Simulation summary

RbRhS2 (R-3m) by LDA => volume 19.9 Å^3/atom
CsKS (R-3m), on the lattice of CsRbS by DSH => calculated minimum vertical band gap 4.522 eV
PdSn$_{2}$ (Pnnm) by GGA-PBEsol => density of states within about 0.2 eV of the Fermi energy 0.427 states/eV per atom
Hf2TiRu3Fe3Sn3 (Imm2) by GGA-PBEsol => incompressibility 209 GPa
KAg$_{2}$ (Imma) by GGA-PBEsol => elastic-constant Debye temperature T$_{D}$ 168.1 K
SbNS$_{2}$F$_{6}$ (C2/m), under 3 GPa pressure by PBEsol+D3(BJ) => volume 13.9 Å^3/atom
CaPdAuGa (R3m) by GGA-PBEsol => volume 20.3 Å^3/atom
SnZrSe$_{4}$ (I$\bar{4}$) by r²SCAN => electron effective mass 0.66 m₀